Calculated properties

At the SevenNet-l3i5+D3(BJ) (machine-learned potential) level, AlS (Fmm2) shows a formation energy per atom of -0.94 eV per atom.

According to MACE-MPA-0 (machine-learned potential), cubic MgPdCuGe (F$\bar{4}$3m, no. 216) has a formation energy per atom of -0.33 eV per atom.

According to PET-OMat-S (machine-learned potential), InAl4N2Sb3 (R3m) has a formation energy per atom of -0.02 eV per atom.

According to PET-MAD-S 1.6 (machine-learned potential), orthorhombic ordered InTe$_{0.5}$S$_{0.5}$ (Pmn2$_1$, no. 31) (remark: doubtful: it relaxed to a cell whose proportions differ from the given one's by over 8%) has a formation energy per atom of -0.53 eV per atom.

At the DFT (PBEsol) level, hexagonal Ni$_5$In (P$\bar{6}$2m, no. 189) shows a formation energy per atom of -0.01 eV per atom.

At the DFT (PBEsol) level, cubic CrMn$_2$Ru (Fm$\bar{3}$m, no. 225) (remark: doubtful) shows a formation energy per atom of 0.12 eV per atom.

According to SevenNet-0 (machine-learned potential), tetragonal Hf$_2$CO (P4/nmm, no. 129) has a formation energy per atom of -1.77 eV per atom.

At the PET-OMAD-S (machine-learned potential) level, monoclinic Ga$_6$Sb$_3$Se$_2$S (C2/m, no. 12) shows a formation energy per atom of -0.14 eV per atom.